Calculated properties

α-Al₂O₃(0001) hydroxylated to 15.3 bridging OH/nm², reaction O-AlMeCl* + O → O-AlCl(CH2)* + OH (hydrogen abstraction by a radical; following O-H* + AlMe2Cl → O-AlMeCl* + CH4; the grafted Al is bonded to one O and two OH of the surface), slab area 1.37 nm² per cell by HSE06-D3(BJ)//r²SCAN+rVV10 → energy of the slab's lowest unoccupied state relative to the vacuum level after reaction and removal of any gas-phase product -2.52 eV
α-cristobalite SiO₂(101) slab with 4.9 single Si–OH groups per square nanometer of surface, reaction O-Al(iBu)2* + NH3 → O-Al(iBu)(NH2)* + isobutane (co-reactant's ligand exchange; following O-H* + Al(iBu)3 → O-Al(iBu)2* + isobutane; the grafted Al is bonded to one O and one OH of the surface), slab area 1.63 nm² per cell by HSE06-D3(BJ)//r²SCAN+rVV10 → energy of the slab's lowest unoccupied state relative to the vacuum level after reaction and removal of any gas-phase product -1.19 eV